amorphous indium gallium zinc oxide with an atomic ratio of In:Ga:Zn = 3:1:1, O atom (bonded to 2 In and 1 Ga; 3.76 Å from the defect) at interstitial H (charge +1; as a hydroxyl; nearest metals Zn at 2.4 Å, Zn at 2.4 Å, In at 2.6 Å, Zn at 2.8 Å and Zn at 2.9 Å) by HSE06 on r²SCAN geometries (remark: such values missed their lab check; a learned potential made the glass) -> ¹⁷O quadrupole coupling constant (C_Q) -3.98 MHz
beta-trisilicon tetranitride, Al at an interstitial site (Al_{i}) by HSE06 (remark: a lower state may be missing; a charge may not be stable; the host's gap may be too narrow; this method missed its lab check) -> charge-state transition level (+2/+3) referenced to the VBM 1.51 eV, charge-state transition level (+2/+3) under the CBM 4.26 eV, charge-state transition level (+1/+2) referenced to the VBM 1.60 eV, charge-state transition level (+1/+2) under the CBM 4.16 eV
alpha-aluminum(III) oxide (R-3c), Al-site Sr (SrAl), q = -1, Sr relaxed off-site, no electron–phonon scattering, defect density 1e20 cm⁻³, isotropic average by r²SCAN + T-matrix and Boltzmann transport (remark: this method missed its lab check on dopants that give free carriers; the defect's scattering is probably a little low) -> suppression of the phonon thermal conductivity at room temperature 30 %, Δ(1/κ) at room temperature 11 m K/kW
SiClI2* dissociation into SiI2* and Cl* on the Si-terminated C49-TiSi2(021) surface (a < c < b) by rev-vdW-DF2 (remark: the barrier may be far too high, as the path may not begin at the reactant's lowest pose) -> length of the breaking Cl-Si bond in the transition state 2.24 Å, modulus of the imaginary harmonic frequency of the transition structure on a rigid slab 21 cm-1, transition-state net Bader charge of the adsorbate -0.43 e, ZPE correction to E_a,fwd 0.00 eV
Si3Ge (P-4m2) doped to a level of 1.9×10²⁰/cm³ by replacing 1.56% of its Ge with P, ordered alloy, neutral dopants in a periodic supercell, undoped r2SCAN lattice parameters, without SOC by LAK on r²SCAN geometries (remark: the same calculation in HSE06 missed its lab check; the sampled k-points may miss some valleys) -> E_F − E_VBM 1.108 eV, optical effective mass of the conduction electrons 0.451 m_0, plasma energy E_p without background dielectric screening 0.759 eV
P42/nmc tetragonal HfO2, Y on 6.25% of cation sites, compensating O vacancies on 1.56% of O sites, epitaxial constraint: polar phase (111), biaxial strain -1%, orientation of lowest energy for this phase, 1 SQS, Hf30Y2O63 by PBEsol (remark: not checked against measurements; the tetragonal cell is distorted, and is tetragonal only on average) -> average high-frequency dielectric constant ε_∞ 5.09
amorphous In-Ga oxide (In:Ga = 3:1), O atom (bonded to 3 In and 1 Ga at 2.09 to 2.24 Å), defect-free, quenched sample 3 by LAK on r²SCAN geometries (remark: such values missed their lab check; a learned potential made the glass; the sign means little, as η is near 1) -> ¹⁷O quadrupole coupling constant (C_Q) -1.70 MHz
reaction CoCl2(C2H4)(g) + e⁻ → CoCl2⁻(g) + C2H4(g) by ωB97M-V//ωB97X-D3(BJ) (remark: not checked against measurements) -> E_th (thermochemical, 0 K) -2.00 eV
gas-phase reaction IrCp(CO)(N2) → IrCp(CO) + N2 by a collision-limit estimate on r²SCAN-D4//PBE0-D3(BJ) (remark: not checked against measurements; a ground state's spin is unsure) -> log10 of an upper bound on the high-pressure rate constant in s⁻¹ at 200 °C 2.2, log10 of an upper bound on the high-pressure rate constant in s⁻¹ at 300 °C 4.9, log10 of an upper bound on the high-pressure rate constant in s⁻¹ at 400 °C 6.8
gaseous GaMe2(OiPr)⁺, doublet, cation of: isopropoxodimethylgallium by ωB97X-D3(BJ) -> zero-point energy E_ZP 4.577 eV
elementary step SiHN(C(CH3)(NCH3))(CH3)* → SiH* + Me-amd* on the (111) surface of copper, Me-amd: N,N'-dimethylacetamidinate by rev-vdW-DF2 -> length of the breaking N-Si bond in the transition state 2.84 Å, modulus of the imaginary harmonic frequency of the transition structure on a rigid slab 46 cm-1, transition-state net Bader charge of the adsorbate -0.15 e, ZPE correction to E_a,fwd -0.04 eV
clean β-Ga2O3(010) surface, top Ga atom (originally bonded to 3 O) carrying 3 Cl and 2 py (the surface has 3 H on its O atoms; py = pyridine), in-plane supercell area: 1.37 nm2 by r²SCAN+rVV10 (remark: a state may be metastable; crowded by its periodic images; the surface is metastable, as it has a lower form) -> Bader atomic charge of Ga 1.81 e, total Bader charge on the ligands -1.64 e, displacement of the Ga atom away from the surface 2.43 Å, shortest Ga–surface bond length 1.91 Å, N_b(Ga–surface), remaining 1